DFT results

HSE run on TiSiC₂ (R3m) finished: computed band gap = 2.10 eV
HSEsol run on SrCaO2 (P-4m2) finished: computed band gap = 3.80 eV
GGA-PBEsol run on CoSbTe (P2₁3) finished: computed band gap = 0.28 eV
HSE run on Zn₄Cd₂S₃Se₃ (P3m1) finished: computed band gap = 1.74 eV